First-principles data

DFT (r2SCAN) run on ThYSi₂ (P2₁/m, No. 11), (102)-oriented surface finished: work function = 3.59 eV
DFT (r2SCAN) run on Au₂Ag (P3̄m1, No. 164), (011̄2)-oriented surface finished: work function = 4.78 eV
DFT-PBEsol run on alpha-ZrSi (Pnma), (210) surface finished: work function = 4.19 eV
DFT (r2SCAN) run on Sc2Os3Al (P63/mmc), (0001) surface finished: work function = 3.54 eV
DFT (r2SCAN) run on Cr₂SbO₆ (P4₂/mnm, No. 136), (110)-oriented surface finished: work function = 6.35 eV
DFT (r2SCAN) run on TiScSi (P4/nmm, No. 129), (001)-oriented surface finished: work function = 2.95 eV
DFT (r2SCAN) run on zirconium monogermanide (Cmcm, No. 63), (101)-oriented surface finished: work function = 4.13 eV
DFT (r2SCAN) run on Pt₃Ni₅ (R3̄m, No. 166), (0001)-oriented surface finished: work function = 5.28 eV